First-principles data

amorphous In-Zn-O with In:Zn = 2:1, O atom (neighbours Zn at 2.00 Å (which has 4 O), In at 2.07 Å (6 O), In at 2.15 Å (6 O), Zn at 2.16 Å (5 O)), defect-free, quenched sample 8, 1 eV broadening, energy scale calibrated to ZnO's measured peak / r2SCAN with a full core hole (remark: such values missed their lab check; a learned potential made the glass) / onset of the O K-edge absorption (where the cross-section reaches 0.25 Mb) 531.53 eV / centroid of the O K-edge absorption (over 528 to 548 eV) 538.46 eV / peak energy of the O K-edge absorption (1st of 3 peaks) 533.8 eV / peak energy of the O K-edge absorption (2nd of 3 peaks) 538.6 eV / peak energy of the O K-edge absorption (3rd of 3 peaks) 545.5 eV
bare Ir(111), band of the antisymmetric deformation of CH3 bonded to N (the lower in wavenumber of 2 such; one mode per cell) at the reacting site before the step NMe2* + H* → HNMe2 (earlier: HNMe2 dissociates at a bond to H), 1.0 nm² cell / GGA-PBEsol (remark: not checked against measurements) / infrared intensity (per cell, field normal to the surface) 0.0 km/mol
Al7BN8 in Cm, gold interstitial (Au_i), an ordered alloy / r2SCAN with HSE06 band edges (remark: a lower state may be missing; spin-orbit coupling matters here, and is left out; less sure for a partly filled d or f shell; the carriers may be the host's own; a charge may not be stable; the host's gap may be too narrow) / transition level above valence band (-2/-3) 4.68 eV / transition level below conduction band (-2/-3) 0.40 eV
TiTaN2 (titanium tantalum nitride) in I41/amd, Ag atom occupying a N lattice site, chemically ordered alloy / r²SCAN / Bader charge of Ag -0.79 e / magnetic moment of Ag 0 μB / relaxation volume 16.1 Å³ / shortest Ag-Ti distance 2.35 Å / shortest Ag-Ta distance 2.48 Å / shortest Ag-N distance 2.86 Å
polar o-HfO2 co-doped on the cation sublattice with Sc (12.5%) and W (6.25%), stress-free, one quasi-random Hf26Sc4W2O64 cell / HSE06 (remark: not checked against measurements) / mean optical permittivity 4.50
monoclinic Ga2O3, sulfur-vacancy pair (S_O–V_Ga), on the Ga site with 4 O neighbours at a mean 1.84 Å and the O site with 3 Ga neighbours at a mean 1.91 Å, net spin 1 μB at charge -2 and 0 μB at charge -3 / r²SCAN (remark: one charge is never the lowest (negative U); such energies were too low in their lab check) / vertical photoionization energy (electron release from charge -3) 1.73 eV
amorphous In-Ga-Zn-O (In:Ga:Zn = 1:4:1), Zn atom (bonded to 4 O; 3.48 Å from the defect) at interstitial H (charge -1; as a hydroxyl; nearest metals Ga at 2.4 Å, In at 2.7 Å, Ga at 3.0 Å, Ga at 3.3 Å and Ga at 3.4 Å) / r²SCAN (remark: not checked against measurements; a learned potential made the glass; metals trap two of the electrons, and in HSE06 such forms are almost never as stable as charge +1; includes a lasting rearrangement of the glass; without the cell's charged background, about 0.2 eV higher per unit of positive charge; with the core hole its sign may differ) / initial-state Zn 1s binding-energy shift (relative to its element's mean in the defect-free film) 0.33 eV / initial-state Zn 1s binding-energy shift (relative to the same atom without the defect) 0.84 eV
interstitial H in amorphous In-Sn oxide (In:Sn = 9:1), 153-atom sample no. 1 / HSE06 (relaxed in HSE06) (remark: a learned potential made the glass; not checked against measurements; the RPA puts such levels lower in energy) / transition level below conduction band (+1/-1, between each charge's most stable site, counting only the hydride at -1) -1.58 eV / transition level below conduction band (+1/-1, between each charge's most stable site) -1.19 eV
amorphous Ga-Zn oxide (Ga:Zn = 1:1), O atom (bonded to 2 Ga and 1 Zn; 2.87 Å from the defect) at an O vacancy (charge +2; the missing O was bonded to 2 Ga and 1 Zn; nearest metals Ga at 3.0 Å, Zn at 3.0 Å, Ga at 3.0 Å, Ga at 3.0 Å and Ga at 3.7 Å) / r²SCAN (remark: such values missed their lab check; a learned potential made the glass; includes a lasting rearrangement of the glass) / quadrupole coupling C_Q of ¹⁷O 3.97 MHz / field-gradient asymmetry η 0.84
TiSi2 in Cmcm, C49 structure, axes a < c < b, in tension along [001], other stresses relaxed / r²SCAN (remark: not checked against measurements; approximate; only a few wavevectors were tested) / true stress at the first instability (an elastic one) 24.7 GPa / engineering tensile strain at the first instability 13.1 %
AlV2C in P63/mmc, Mn_i diffusion / r²SCAN / magnetic moment of Mn (in the lowest state) 2.40 μB / relaxation volume (in the lowest state) 14.1 Å³ / shortest Mn-Al distance (in the lowest state) 2.18 Å / shortest Mn-V distance (in the lowest state) 2.45 Å
rearranged configuration of clean monoclinic ZrO2(001) after Br-for-O substitution (2.8 O nm⁻², 2 Br per O), reaction O(surface) + Br2(g) → 2 Br(surface) + 1/2 O2(g), 1.07 nm² cell / HSE06//r2SCAN+rVV10 (remark: not checked against measurements; a rebuilt layer, which a real surface needn't reach) / mean reaction energy (from zero up to this coverage) -0.03 eV